Simulation summary

1. clean (110) surface of tungsten, tetrakis(dimethylamido)hafnium adsorbed on a full inhibitor layer of pentanenitrile (bound by BuCN → C5H8N* + ½ H2; 2.7 per nm²), 1.48 nm² supercell, gas pressure 10 Pa: transition-state theory on optB88-vdW//r2SCAN+rVV10 (remark: not checked against measurements; with estimated vibrations) log10(equilibrium coverage) of the molecularly adsorbed species at 250 °C, as a fraction of sites and with reactions neglected -5.7